Relaxed structures from a DFT study of the gas-phase abstraction Sn(CH3)4 + Br → Sn(CH2)(CH3)3 + HBr

They can include metastable forms and fragments. Learned potentials proposed many of the starting structures.

A free molecule (4 C, 11 H and 1 Sn atoms, doublet), relaxed in ωB97X-D3(BJ):
16
pbc="F F F"
Sn 0.034 -0.105 -0.069
C 0.601 -1.794 -1.201
H 1.636 -1.987 -1.507
H -0.118 -2.55 -1.539
C 1.269 0.033 1.667
H 1.023 0.938 2.243
H 2.331 0.083 1.383
H 1.125 -0.843 2.317
C 0.282 1.668 -1.235
H -0.366 1.641 -2.124
H 1.325 1.769 -1.57
H 0.021 2.557 -0.641
C -2.012 -0.323 0.493
H -2.15 -1.222 1.112
H -2.351 0.55 1.07
H -2.651 -0.416 -0.399
